## pristine monoclinic HfO2(001), surface Hf atom (bonded to 5 O, and to O of the adsorbate; 0.9 Å below the adsorbate-free surface's top heavy atom) beside intact adsorbed EtOH, coverage 0.95 per nm²
HSE06 ΔSCF on r2SCAN+rVV10 geometries results
remark: its lab check passed, but had no case like this; the surface is metastable, as it has a lower form; its calibration, in a metal, may not carry over; at best metastable, as a reacted form is lower; less sure for a transition metal in a compound
core-level Hf 4f7/2 binding energy (from the vacuum level of the adsorbate-free surface, calibrated to one measured line): 22.23 eV